Simulation summary

Hf4InGa [P4/mcc], neutral In-on-Ga antisite, 24-atom cell / r²SCAN+rVV10 / D(E) averaged from about 0.4 eV below to about 0.4 eV above EF: 0.910 states/eV per atom
monoclinic Sc2Pd3Au4 [No. 12] / PET-OMAD-S (machine-learned potential) / GH: 56.15 GPa / polycrystalline Young's modulus (Hill): 150.2 GPa / Poisson's ratio (Hill): 0.337 / longitudinal sound velocity vl (polycrystalline): 4.117 km s⁻¹ / transverse elastic wave velocity in the polycrystal: 2.041 km s⁻¹ / Debye temperature from elastic constants: 268.5 K
MgSn5Te6 [C2/m], (010) surface, 13.2 Å film / HSE06 / ionisation energy: 4.79 eV
cubic Mo4CoGaSe8 [No. 216] / PET-OMat-S (machine-learned potential) / ΔHf: -0.43 eV per atom